Compound & Space group & System & Theory & Remark & Result \\
\hline
α-alumina & R-3c & Re replacing Al, total spin moment of 1 μB in the -1 charge state and 0 μB in the -2 charge state & HSE06 & such barriers missed their lab check, and real ones can be far lower & ΔE_b for electron capture, q = -1 (classical, from potential energy curves along the configuration coordinate) 0.01 eV; electron capture barrier from Marcus theory (initial charge state -1) 0.01 eV \\
amorphous SiO2 with an orthorhombic Hf0.5Zr0.5O2(100) overlayer & - & Zr atom (bonded to 1 H at 2.02 Å and 6 O at 2.15 to 2.33 Å; bonded to the added H; 1.5 Å into the orthorhombic Hf0.5Zr0.5O2 from the interface) at an O vacancy with added H (charge 0; spin moment 1 μB; 0.7 Å into the orthorhombic Hf0.5Zr0.5O2 from the interface) in a stack & HSE06 ΔSCF & atoms' shifts narrowly missed their lab check; one small model of the interface; the alloy is an ordered stand-in; the mean of any spin-split line & ΔBE Zr 3d vs. the mean reference line in pristine orthorhombic Hf0.5Zr0.5O2 -1.98 eV \\
T-phase (P42/nmc) HfO2 (001) film with 6 layers of metal ions and vacuum on both sides & - & Miller indices referred to a 3.6 × 3.6 × 5.2 Å cell, under -3% biaxial strain, clean surfaces & HSE06 on r²SCAN+rVV10 geometries & not checked against measurements; it may have no barrier to the lower form; only metastable & surface energy σ (mean of both faces, relative to the equally strained crystal) 1.23 J/m²; E − E_bulk(monoclinic P21/c, unstrained) 582.7 meV per cation; absolute difference in E_vac between the top and bottom surfaces 0.00 eV \\
orthorhombic titanium disilicide (TiSi2) & Cmcm & free-standing (010) slab, 2.25 nm thick,, 16 atomic layers thick, terminated on each side by Si 1.99 Å above the next Ti plane before relaxation, current in the [100] direction at 300 K & RPBE on rescaled r²SCAN geometries & not checked against measurements & ballistic conductance per unit width 12.8 G₀/nm; conductance per unit cross-section in the ballistic limit 0.437 ×10¹⁵ S/m²; specific ballistic conductance (G/A) divided by its bulk value 1.23; CRTA conductivity divided by the bulk value at identical τ 1.18 \\
aqueous conversion of [Pd(CH2N5)(CH3N5)(OH)(H2O)] (square planar, singlet, ligand bound by 2 ring N, protonated at ring N) to [Pd(CH2N5)2(H2O)2] (square planar, singlet, ligand bound by 2 ring N) & - & balanced by liquid water; ligand, in any protonation state: 5-aminotetrazolate & r²SCAN-D4/SMD//B3LYP-D4 with no outer waters & not checked against measurements & ΔG°(25 °C) 5.9 kJ mol⁻¹ \\
4H-silicon carbide & - & pair made of S replacing C and Ti replacing Si, 4H polytype, charge +1, spin 1/2, on the quasi-cubic site of C and the quasi-cubic site of Si, about Cs symmetry, nucleus: Ti with 4 C at 1.97 to 2.40 Å, 1 S at 2.39 Å and 1 Si at 2.64 Å, part of the defect and with the most spin & DD-PBE0 on HSE06 geometries & not fully relaxed & atomic spin population (Voronoi partitioning) 0.697 electrons \\
ZrSiO4 & I41/amd & Al on Si's site, charge 0, spin 1/2, about Cs symmetry, nucleus: O with 1 Al at 1.82 Å and 2 Zr at 2.22 to 2.36 Å, with the most spin & HSE06 & a lower, rearranged state exists & isotropic ¹⁷O hyperfine constant A_iso -47.1 MHz; ¹⁷O anisotropic HFCC A_aniso (A∥ = A_iso + 2A_aniso) -126 MHz; ¹⁷O quadrupole coupling constant -14.6 MHz; asymmetry parameter of the electric-field-gradient (EFG) tensor 0.17; atomic spin population (Voronoi partitioning) 0.853 electrons; s-projected spin magnetization within the atom's PAW sphere 0.012 electrons \\
amorphous Ga-Zn-O with Ga:Zn = 1:2 & - & Ga atom (bonded to 4 O; to 5 O without the defect; 1.90 Å from the defect) at an O vacancy (charge 0; the missing O was bonded to 2 Ga and 2 Zn; nearest metals Ga at 1.5 Å, Zn at 1.5 Å, Ga at 1.9 Å, Zn at 2.9 Å and Ga at 3.5 Å) & r2SCAN & not checked against measurements; a learned potential made the glass; with the core hole its sign may differ & initial-state ΔBE(Ga 1s) vs. the Ga mean in the defect-free film 0.37 eV; Ga 1s binding energy shift in the initial-state approximation, relative to the same atom without the defect 0.17 eV \\
MgZnO2 (Pmc21) with Nb on 6.25% of the Mg sites (1.3×10²¹ cm⁻³) & - & ordered alloy, periodic array of neutral dopants, at the undoped r2SCAN lattice, no spin-orbit coupling & LAK on r²SCAN geometries & not checked against measurements & E_F relative to the CB edge (undoped host, rigid bands, equal number of added electrons) 1.084 eV; rigid-band density of states at the Fermi level of the undoped host at the same electron concentration 2.3e+21 per eV per cm³ \\
zincblende gallium phosphide & - & pair made of N replacing P and S replacing P, charge 0, spin 1/2, about Cs symmetry, nucleus: Ga with 1 N at 2.03 Å and 3 P at 2.39 to 2.42 Å, 3.28 Å from the atom with the most spin, mean of 2 alike & PBEsol on HSE06 geometries & this charge is never the stable one; rough, as it's sensitive to the k-mesh; the isotropic part lacks core polarization & A_iso(⁶⁹Ga) 102 MHz; dipolar hyperfine coupling T(⁶⁹Ga) (A∥ = A_iso + 2T) 3.90 MHz \\
reaction Al(EtCp)I2* → Al(EtCp)I* + I* on Al/Ir-terminated IrAl(110) & - & - & optB88-vdW//rev-vdW-DF2 & the same calculation in rev-vdW-DF2 missed its lab check; DFT didn't follow the whole path & energy of the activated complex relative to the reactant in the gas phase -3.40 eV \\
rock salt Al0.75Sc0.25N with As on 4.17% of the anion sites & - & fully relaxed, single Al36Sc12N46As2 SQS & HSE06 on r²SCAN+rVV10 geometries & not checked against measurements & valence band offset relative to the wurtzite phase (anion-aligned) 1.58 eV; CBM relative to wurtzite CBM (aligned at the anions) -0.26 eV \\
adsorbate-free Ge(100) with buckled Ge-Ge dimers in a p(2×2) arrangement & - & surface Ge atom (bonded to 3 Ge, and to O of the adsorbate; 0.6 Å below the adsorbate-free surface's top heavy atom) beside intact adsorbed acetone, surface coverage 0.78 nm⁻² & HSE06 ΔSCF on r²SCAN+rVV10 geometries & a 3p hole stands in for the 3d one & Ge 3d5/2 binding energy (referenced to the vacuum level of the adsorbate-free surface, calibrated to one measured line) 33.94 eV; Ge 3d5/2 chemical shift referenced to the substrate's own Ge 3d5/2 line 0.12 eV \\
(2×1)-reconstructed Si0.5Ge0.5(100) surface with every dimer atom capped by a single Cl, after adsorbing 13.1 × 10¹⁴ O atoms/cm² & - & removal of one surface atom as GeO(g), periodic surface cell, 1.23 nm² in area & rev-vdW-DF2//r²SCAN+rVV10 & not checked against measurements; a rebuilt layer, which a real surface needn't reach; an upper bound; one random arrangement of the alloy & lowest removal energy found among the sites, with any ligands supplied by the surface 2.25 eV \\
adsorbate-free Mo(110) & - & C atom (bonded to 3 H and N; one of 2 alike) of intact adsorbed SiH3(NMe2), surface coverage 0.89 nm⁻² & r²SCAN ΔSCF on r²SCAN+rVV10 geometries & not checked against measurements; at best metastable, as a reacted form is lower & core-level C 1s binding-energy shift (relative to C bonded to 3 H and N in gaseous SiH3(NMe2), after adding the adsorbate-free surface's work function) -1.40 eV; initial-state part of the C 1s shift (relative to C bonded to 3 H and N in gaseous SiH3(NMe2), after adding the adsorbate-free surface's work function) 1.00 eV; final-state (screening) part of the C 1s shift (relative to C bonded to 3 H and N in gaseous SiH3(NMe2), after adding the adsorbate-free surface's work function) -2.40 eV \\
intermediate of the gas-phase ligand exchange ScCp2Cl + Al(CH3)3 → Sc(CH3)CpCl + Al(CH3)2Cp & - & on the singlet surface, new bonds made with the old ones still present & ωB97M-V//ωB97X-D3(BJ) & not checked against measurements & enthalpy relative to the separated reactants at 298 K -32.8 kJ mol⁻¹ \\